formula  space group  system  theory  remark  mean density of states in a window of roughly ±0.4 eV centred on EF [states/eV per atom]
Hf2Zr2CN3  #164  neutral Zr vacancy, 32-site supercell  DFT-LDA  -  0.257
Ti2C  #12  B on the C site, on 1 of 12 sublattice sites  DFT (PBE)  -  0.639
PdAu  #129  Cu on the Pd site, on 1 of 16 sublattice sites  LAK  doubtful  0.616
LuTiSi  #129  neutral Si-on-Ti antisite defect, 24-site supercell  r2SCAN meta-GGA  -  0.742